Computed values

ordered PtS0.5Se1.5 in No. 8, at 6 GPa by rSCAN → calculated band gap 0.00 eV
Sn6SiC in No. 156, +1.5% biaxial strain in the (0001) plane by LAK → calculated band gap 0.00 eV